{"compound": "TaNbCN", "space_group": "R3m, No. 160", "system": "-1% biaxial strain in the (10-10) plane", "method": "PET-OMat-S (machine-learned potential)", "average volume per atom [Å^3/atom]": 11}
{"compound": "ScInN₂", "space_group": "C2/m, No. 12", "method": "DFT (PBE)", "remark": "doubtful: it includes the strain energy of another functional's geometry", "formation energy [eV/atom]": -0.7}